Simulation summary

Compound & System & Method & Remark & Isotropic ¹¹⁵In hyperfine coupling [MHz] & Principal ¹¹⁵In hyperfine value (smallest in size) [MHz] & Principal ¹¹⁵In hyperfine value (middle in size) [MHz] & Principal ¹¹⁵In hyperfine value (largest in size) [MHz] \\
\hline
amorphous InGaZnO$_{4}$ with a low mass density of 4.75 g cm⁻³ & In atom (neighbours O at 2.01, 2.05, 2.10, 2.14 and 2.49 Å; nearest metal Zn at 2.91 Å; 2.79 Å from the defect) at interstitial H (charge 0; as H on metal; nearest metals In at 2.3 Å, In at 2.5 Å, In at 2.6 Å, Ga at 2.7 Å and In at 2.8 Å) & LAK on r2SCAN geometries & a learned potential made the glass; the structure isn't a minimum in HSE06; the isotropic part lacks core polarization; this form is never the stable one in HSE06 & -59.9 & -58.2 & -59.9 & -61.5 \\